{"formula": "MgLa4Ru", "sg": "F-43m", "case": "Mn substituting for Ru, 1 in 4", "xc": "DFT-r2SCAN", "remark": "doubtful: the moment doesn't fit the electron count, so bands are partly filled on this k-mesh", "total spin magnetic moment of the cell [μB]": 1.775, "largest on-site spin moment [μB]": 3.880}
{"formula": "Al2Ru", "sg": "#139", "case": "Ru-site Sb, sublattice concentration 1/9", "xc": "DFT-r2SCAN", "remark": "doubtful: the moment doesn't fit the electron count, so bands are partly filled on this k-mesh", "total spin magnetic moment of the cell [μB]": 2.63, "largest on-site spin moment [μB]": 0.478}